HgZn2S2Se in P3m1 was studied in PET-MAD-S 1.6+D3(BJ) (machine-learned potential), where its K0 equals 64 GPa.

Within hybrid DFT (HSE06), Ca3InN3 (001) in Cmcm (5.0 Å thick film) is found to have an EA of 2.7 eV.

Sr5Nb4O15 in P-3m1 was studied in DFT (r2SCAN), where its E_form equals -3.3 eV atom⁻¹.

Zr2RhNi6 (001) in C2/m (12.0 Å thick film) was studied in DFT-LDA, where its computed band gap Eg equals 0.0 eV.